We ran HISS on a (110) slab of PdSn (~10 Å thick, outermost Sn replaced by Ge) and found that its computed band gap is 0.00 eV.
We ran DFT (PBEsol) on the (101̄0) surface of hexagonal MoPt₅ [P6̄2m] (12.4 Å slab) and found that its density of states within about 0.2 eV of the Fermi energy is 1.109 states/eV per atom.
When a 2D sheet of monoclinic ordered HfS₁.₅Se₀.₅ [Pm] (3L) is calculated with GAM, the directionally averaged hole effective mass (harmonic mean) is 0.246 m₀.
We ran PBEsol+DMFT on orthorhombic TiWB₂ [Pmc2₁] and found that its maximum dynamically screened moment of a d shell in the paramagnetic state is 0.069 μ_B, its maximum short-time (τ = 0) d-shell moment is 1.557 μ_B and its quasiparticle mass renormalisation is 1.044.
We ran hybrid DFT (HSE06) on Cd substituting for Al in TaCu2Al [P4mm] (1 in 8) and found that its ΔE_sub is 1.43 eV.
We ran AM05 on TiCuAl6 [P4/mmm] and found that its density of states within about 0.4 eV of the Fermi energy is 0.514 states/eV per atom.
We ran HISS on U2O2Te [I4/mmm] and found that its largest atomic spin magnetic moment is 2.066 μ_B.
When tetragonal ZrAgSi₂ [P4/nmm] is calculated with DFT (r2SCAN), the lattice parameter a is 3.788 Å, the c is 9.481 Å, the D_calc is 6.232 g/cm3, the average nearest-neighbor distance is 2.704 Å and the mean nearest-neighbour (NN) distance of silicon for a coordination number of 8 is 2.743 Å.